Crystal; Space group; Case; Method; Remark; Result
SnAu2BaS4; C222_1; at 300 kelvin; r2SCAN+rVV10; -; "κ_L along a in a single 100 nm grain 1.4 W/m·K; phonon thermal conductivity in the b direction inside one 100 nm grain 0.56 W/m·K; intragranular κ_lat along the c axis (grain size 100 nm) 0.67 W/m·K"
Ti2ZrN4; Cmcm; -; HSE06+SOC; -; "S_c (undoped, 300 K) 27 μV K⁻¹; S_c (undoped, 600 K) 43 μV K⁻¹; S_c (undoped, 900 K) 51 μV K⁻¹"
calcium hydrogen difluoride (Ca(HF2)2); Fddd; -; r²SCAN; -; "clamped-ion dielectric permittivity ε(∞) 2.00; ionic part of the relative permittivity 8.04; optical refractive index 1.42; birefringence 0.069; sub-gap reflectivity R 0.030; electronic polarizability α_e 4.41 Å³ per formula unit"
AgScTe2; P-3m1; -; r2SCAN+SOC; The undoped crystal's own electrons and holes change the coefficient by 10 μV/K or more up to 10¹⁸ per cm³ at 300 K, up to 10¹⁹ at 600 K and up to 10²⁰ at 900 K, and the second set's often at heavier doping and lower temperature too. Those values hang on the gap, and on giving electrons and holes the same relaxation time. r2SCAN usually makes a gap too narrow. HSE06 gives these bands a gap of 0.52 eV; "intrinsic thermopower at 300 K 105 μV K⁻¹; intrinsic thermopower at 600 K 44 μV K⁻¹; intrinsic thermopower at 900 K 29 μV K⁻¹"
PtGeSe; Pca2_1; at 300 kelvin; r²SCAN; -; "median free path of the heat carriers 130 nm; median speed of heat-carrying phonons 2.5 km s⁻¹; κ-weighted median phonon relaxation time 45 ps"
CoZnSrF6; P-31c; -; r2SCAN+U; -; "rms vibrational amplitude of strontium along a single axis at T = 298 K 0.099 Å; rms vibrational amplitude of zinc along a single axis at T = 298 K 0.099 Å; rms vibrational amplitude of cobalt along a single axis at T = 298 K 0.098 Å; rms vibrational amplitude of fluorine along a single axis at T = 298 K 0.131 Å"
magnesium metagermanate (MgGeO3); Pbca; -; r²SCAN; -; "mean onsite force constant of the magnesium atoms 165 N/m; mean onsite force constant of the germanium atoms 597 N/m; mean onsite force constant of the oxygen atoms 277 N/m"
CdAg2GeTe3Se; Cm; -; r2SCAN+SOC; The undoped crystal's own electrons and holes change the coefficient by 10 μV/K or more up to 10¹⁸ per cm³ at 300 K, up to 10¹⁹ at 600 K and up to 10²⁰ at 900 K, and the second set's often at heavier doping and lower temperature too. Those values, of which some even have their sign reversed, hang on the gap, and on giving electrons and holes the same relaxation time. r2SCAN usually makes a gap too narrow. HSE06 gives these bands a gap of 0.50 eV; "intrinsic thermopower at 300 K -139 μV K⁻¹; intrinsic thermopower at 600 K -109 μV K⁻¹; intrinsic thermopower at 900 K -82 μV K⁻¹"